Computed values

Formula, Case, Functional, Remark, Result
a-HfO2 with an OH site density of 6.7 sites/nm², "reaction O-H* + HfCl4 → O-HfCl3* + HCl at a full inhibitor layer of pyrrole (bound by pyrrole + OH* → C4H4N* + H2O; 3.3 per nm²), 1.19 nm² slab cell, gas phase at 10 Pa", transition-state theory on rev-vdW-DF2//r2SCAN+rVV10, "not checked against measurements; from a constrained structure, not a true saddle; one patch of a glass that a learned potential made; the true top may be higher; with estimated vibrations", "common logarithm of the net per-site reaction rate in s⁻¹ at 150 °C, competition from other reactions ignored -5.3; common logarithm of the net per-site reaction rate in s⁻¹ at 250 °C, competition from other reactions ignored -4.5; common logarithm of the net per-site reaction rate in s⁻¹ at 350 °C, competition from other reactions ignored -4.0"
bare (0001) face of ruthenium, "reaction Hf(NMe2)4 → C8H23HfN4* + H* (by C-H scission; Hf(NMe2)4 = tetrakis(dimethylamido)hafnium) at a full inhibitor layer of 1,2,4-triazole (bound by triazole → C2H3N3*; 3.8 per nm²), less one molecule per cell,, 1.57 nm² slab cell, gas phase at 10 Pa", transition-state theory on optB88-vdW//r2SCAN+rVV10, not checked against measurements; an unconfirmed saddle; assumes that the H is carried off; with estimated vibrations, "common logarithm of the net per-site reaction rate in s⁻¹ at 150 °C, competition from other reactions ignored -1.2; common logarithm of the net per-site reaction rate in s⁻¹ at 250 °C, competition from other reactions ignored -2.2; common logarithm of the net per-site reaction rate in s⁻¹ at 350 °C, competition from other reactions ignored -2.9"
bare (0001) face of cobalt, "reaction MoCp2H2 → MoH(C5H5)2* + H* (MoCp2H2 = bis(cyclopentadienyl)dihydridomolybdenum), 0.84 nm² slab cell, gas phase at 10 Pa", transition-state theory on rev-vdW-DF2//r2SCAN+rVV10, this method missed its lab check on sticking probabilities; assumes that the H is carried off; crowded by its periodic images; the adsorbed molecule has a nearly broken bond, "common logarithm of the net per-site reaction rate in s⁻¹ at 150 °C, competition from other reactions ignored 4.2; common logarithm of the net per-site reaction rate in s⁻¹ at 250 °C, competition from other reactions ignored 4.2; common logarithm of the net per-site reaction rate in s⁻¹ at 350 °C, competition from other reactions ignored 4.1; common logarithm of the net per-site reaction rate in s⁻¹ at 450 °C, competition from other reactions ignored 4.1"
methylated a-SiO2 (SiOCH model) with 2.8 Si-CH3 and 1.4 OH per nm², "reaction O-H* + Ru(PhEt)(Et-chd) → O-Ru(PhEt)(Et-chd·H)* (Ru(PhEt)(Et-chd) = (1-ethyl-1,4-cyclohexadiene)(ethylbenzene)ruthenium), 1.45 nm² slab cell, gas phase at 10 Pa", transition-state theory on r2SCAN+rVV10, "this method missed its lab check on sticking probabilities; a lower path may exist; one patch of a glass that a learned potential made; the product can fall back, so it assumes a further step that takes 1 s; the slab may have a lower form; with estimated vibrations", "common logarithm of the net per-site reaction rate in s⁻¹ at 150 °C, competition from other reactions ignored -10.3; common logarithm of the net per-site reaction rate in s⁻¹ at 250 °C, competition from other reactions ignored -11.4; common logarithm of the net per-site reaction rate in s⁻¹ at 350 °C, competition from other reactions ignored -12.1; common logarithm of the net per-site reaction rate in s⁻¹ at 450 °C, competition from other reactions ignored -12.7"
amorphous Si3N4 with 4.3×10¹⁴ cm⁻² NH2 and 4.3×10¹⁴ cm⁻² NH, "reaction N-H* + Ru(EtCp)(NC4H4) → N-Ru(NC4H4)* + EtCpH (Ru(EtCp)(NC4H4) = (ethylcyclopentadienyl)(pyrrolyl)ruthenium), 1.16 nm² slab cell, gas phase at 10 Pa", transition-state theory on optB88-vdW//r2SCAN+rVV10, "r2SCAN+rVV10 missed its lab check on sticking probabilities; a structure isn't fully relaxed; its edge-sharing tetrahedra may be unusually reactive; one patch of a glass that a learned potential made; the product can fall back, so it assumes a further step that takes 1 s; the slab has a lower form; with estimated vibrations", "common logarithm of the net per-site reaction rate in s⁻¹ at 150 °C, competition from other reactions ignored -20.7; common logarithm of the net per-site reaction rate in s⁻¹ at 250 °C, competition from other reactions ignored -19.5; common logarithm of the net per-site reaction rate in s⁻¹ at 350 °C, competition from other reactions ignored -18.4; common logarithm of the net per-site reaction rate in s⁻¹ at 450 °C, competition from other reactions ignored -15.7"
bare W(110), "reaction [C5H4N]* + Mo(PhEt)2 → [C5H4N]Mo(PhEt)* + PhEt (Mo(PhEt)2 = bis(ethylbenzene)molybdenum) at a full inhibitor layer of pyridine (bound by pyridine → C5H4N* + ½ H2; 4.7 per nm²), less one molecule per cell,, 1.48 nm² cell, gas at 10 Pa", transition-state theory on optB88-vdW//r2SCAN+rVV10, "not checked against measurements; a spectator ligand has slipped on or left its metal; a structure isn't fully relaxed; from a constrained structure, not a true saddle; the top may be a constrained point on the way into the layer; with estimated vibrations", "common logarithm of the net per-site reaction rate in s⁻¹ at 150 °C, competition from other reactions ignored -21.3; common logarithm of the net per-site reaction rate in s⁻¹ at 250 °C, competition from other reactions ignored -17.7; common logarithm of the net per-site reaction rate in s⁻¹ at 350 °C, competition from other reactions ignored -15.3"
bare (111) face of copper, "reaction HfCl4 → HfCl3* + Cl* at a full inhibitor layer of pyridine (bound by pyridine → C5H4N* + ½ H2; 4.7 per nm²), 1.48 nm² slab cell, gas phase at 10 Pa", transition-state theory on rev-vdW-DF2//r2SCAN+rVV10, "not checked against measurements; the inhibitors move aside, over an unknown barrier; the product can fall back, so it assumes a further step that takes 1 s; with estimated vibrations", "common logarithm of the net per-site reaction rate in s⁻¹ at 150 °C, competition from other reactions ignored -20.9; common logarithm of the net per-site reaction rate in s⁻¹ at 250 °C, competition from other reactions ignored -19.2; common logarithm of the net per-site reaction rate in s⁻¹ at 350 °C, competition from other reactions ignored -18.1"
amorphous WO3 with 4.1 OH/nm² (model of the native oxide on W), "reaction O-H* + MoOCl4 → O-MoCl4(OH)*, 1.46 nm² slab cell, gas phase at 10 Pa", transition-state theory on optB88-vdW//r2SCAN+rVV10, "r2SCAN+rVV10 missed its lab check on sticking probabilities; one patch of a glass that a learned potential made; other bonds change too; the product can fall back, so it assumes a further step that takes 1 s; the saddle may be that of another motion; with estimated vibrations", "common logarithm of the net per-site reaction rate in s⁻¹ at 150 °C, competition from other reactions ignored -9.3; common logarithm of the net per-site reaction rate in s⁻¹ at 250 °C, competition from other reactions ignored -10.3; common logarithm of the net per-site reaction rate in s⁻¹ at 350 °C, competition from other reactions ignored -10.9; common logarithm of the net per-site reaction rate in s⁻¹ at 450 °C, competition from other reactions ignored -11.4"
a-TiO2 with an OH site density of 4.1 sites/nm², "reaction O-H* + Hf(NMe2)4 → O-Hf(NMe2)3* + HNMe2 (Hf(NMe2)4 = tetrakis(dimethylamido)hafnium) at a full inhibitor layer of pyridine (bound by pyridine + H* → C5H6N*; 1.4 per nm²), less one molecule per cell,, 1.46 nm² slab cell, gas phase at 10 Pa", transition-state theory on r2SCAN+rVV10, "not checked against measurements; from a constrained structure, not a true saddle; one patch of a glass that a learned potential made; with estimated vibrations", "common logarithm of the net per-site reaction rate in s⁻¹ at 150 °C, competition from other reactions ignored 4.1; common logarithm of the net per-site reaction rate in s⁻¹ at 250 °C, competition from other reactions ignored 4.1; common logarithm of the net per-site reaction rate in s⁻¹ at 350 °C, competition from other reactions ignored 4.0"
bare TiN(100), "reaction H2 → H* + H* (with one H going to the surface's N), 1.16 nm² cell, gas at 10 Pa", transition-state theory on r2SCAN+rVV10, "this method missed its lab check on barriers; the product can fall back, so it assumes a further step that takes 1 s; with estimated vibrations", "common logarithm of the net per-site reaction rate in s⁻¹ at 150 °C, competition from other reactions ignored -17.5; common logarithm of the net per-site reaction rate in s⁻¹ at 250 °C, competition from other reactions ignored -16.1; common logarithm of the net per-site reaction rate in s⁻¹ at 350 °C, competition from other reactions ignored -15.2; common logarithm of the net per-site reaction rate in s⁻¹ at 450 °C, competition from other reactions ignored -14.5"
"Cu2O(100) surface bearing 5.6 bridging OH groups per nm², representing the native oxide of copper", "reaction Hf(NMe2)4 → Hf(NMe2)3* + NMe2* (Hf(NMe2)4 = tetrakis(dimethylamido)hafnium) at a full inhibitor layer of bis(dimethylamino)dimethylsilane (bound by SiMe2(NMe2)2 + H* → SiC4H12N* + C2H7N; 1.4 per nm²), 1.43 nm² slab cell, gas phase at 10 Pa", transition-state theory on HSE06-D3(BJ)//r2SCAN+rVV10, "not checked against measurements; from a constrained structure, not a true saddle; in the adsorbed product the ligand only bridges to the surface; the product can fall back, so it assumes a further step that takes 1 s; with estimated vibrations", "common logarithm of the net per-site reaction rate in s⁻¹ at 150 °C, competition from other reactions ignored -35.7; common logarithm of the net per-site reaction rate in s⁻¹ at 250 °C, competition from other reactions ignored -32.4; common logarithm of the net per-site reaction rate in s⁻¹ at 350 °C, competition from other reactions ignored -30.2"
a-Al2O3 with an OH site density of 7.2 sites/nm², "reaction O-H* + WCl5 → O-WCl4* + HCl at a full inhibitor layer of (dimethylamino)trimethylsilane (bound by SiMe3(NMe2) + H* → SiC3H9* + C2H7N; 2.7 per nm²), less one molecule per cell,, 1.11 nm² slab cell, gas phase at 10 Pa", transition-state theory on r2SCAN+rVV10, not checked against measurements; an unconfirmed saddle; one patch of a glass that a learned potential made; the slab has a lower form; with estimated vibrations, "common logarithm of the net per-site reaction rate in s⁻¹ at 250 °C, competition from other reactions ignored 4.1; common logarithm of the net per-site reaction rate in s⁻¹ at 400 °C, competition from other reactions ignored 4.0; common logarithm of the net per-site reaction rate in s⁻¹ at 550 °C, competition from other reactions ignored 4.0"
clean C54-TiSi2(001), "reaction Hf(NMe2)4 → Hf(NMe2)3* + NMe2* (Hf(NMe2)4 = tetrakis(dimethylamido)hafnium) at a full inhibitor layer of pyridine (bound by pyridine → C5H4N* + H*; 3.8 per nm²), less one molecule per cell,, 1.57 nm² slab cell, gas phase at 10 Pa", transition-state theory on r2SCAN+rVV10, "not checked against measurements; an unconfirmed saddle; the inhibitors move aside, over an unknown barrier; the product can fall back, so it assumes a further step that takes 1 s; the slab has a lower form; with estimated vibrations", "common logarithm of the net per-site reaction rate in s⁻¹ at 150 °C, competition from other reactions ignored -31.5; common logarithm of the net per-site reaction rate in s⁻¹ at 250 °C, competition from other reactions ignored -27.1; common logarithm of the net per-site reaction rate in s⁻¹ at 350 °C, competition from other reactions ignored -25.5"
bare (110) face of molybdenum, "reaction [C4H9S]* + MoO2(acac)2 → acac* + [C4H9S]MoO2(acac) (MoO2(acac)2 = bis(acetylacetonato)dioxomolybdenum) at a full inhibitor layer of butanethiol (bound by BuSH → C4H9S* + ½ H2; 5.9 per nm²), 1.54 nm² slab cell, gas phase at 10 Pa", transition-state theory on rev-vdW-DF2//r2SCAN+rVV10, "not checked against measurements; a structure isn't fully relaxed; from a constrained structure, not a true saddle; its electronic state is in doubt; the final products' energy is unknown; with estimated vibrations", "common logarithm of the net per-site reaction rate in s⁻¹ at 150 °C, competition from other reactions ignored -81.7; common logarithm of the net per-site reaction rate in s⁻¹ at 250 °C, competition from other reactions ignored -67.1; common logarithm of the net per-site reaction rate in s⁻¹ at 350 °C, competition from other reactions ignored -57.1"
"hydroxylated monoclinic ZrO2(-111), with 4.5 bridging OH per nm², carrying the product of O-H* + MoO2Cl2 → O-MoO2Cl* + HCl", "reaction MoO2Cl* + H2 → (MoO2Cl·H2)* (with its H-H bond parted), 1.33 nm² slab cell, gas phase at 10 Pa", transition-state theory on ωB97M-V//r2SCAN+rVV10, "not checked against measurements; a structure isn't fully relaxed; the precursor's own reaction is doubtful; the product can fall back, so it assumes a further step that takes 1 s; with estimated vibrations", "common logarithm of the net per-site reaction rate in s⁻¹ at 150 °C, competition from other reactions ignored -18.8; common logarithm of the net per-site reaction rate in s⁻¹ at 250 °C, competition from other reactions ignored -14.7; common logarithm of the net per-site reaction rate in s⁻¹ at 350 °C, competition from other reactions ignored -11.9; common logarithm of the net per-site reaction rate in s⁻¹ at 450 °C, competition from other reactions ignored -9.9"
a-Ta2O5 with an OH site density of 4.7 sites/nm², "reaction RuCp2 → Ru(C5H5)* + C5H5* (RuCp2 = bis(cyclopentadienyl)ruthenium), 1.27 nm² slab cell, gas phase at 10 Pa", transition-state theory on HSE06-D3(BJ)//r2SCAN+rVV10, "r2SCAN+rVV10 missed its lab check on sticking probabilities; one patch of a glass that a learned potential made; the product can fall back, so it assumes a further step that takes 1 s; the saddle may be that of another motion; the slab has a lower form; with estimated vibrations", "common logarithm of the net per-site reaction rate in s⁻¹ at 150 °C, competition from other reactions ignored -27.9; common logarithm of the net per-site reaction rate in s⁻¹ at 250 °C, competition from other reactions ignored -23.8; common logarithm of the net per-site reaction rate in s⁻¹ at 350 °C, competition from other reactions ignored -22.1; common logarithm of the net per-site reaction rate in s⁻¹ at 450 °C, competition from other reactions ignored -21.0"